crystal & symmetry & system & method & density of states within about 0.4 eV of the Fermi level [states/eV per atom] \\
\hline
Si2CGe & P-4m2 & substitutional As on the Ge site (As_Ge), site fraction 1/8 & PBEsol & 0.145 \\
MnNa4N2S & P4/mmm & neutral S-on-N antisite defect (S_N), 32 atoms per supercell & LDA & 0.292 \\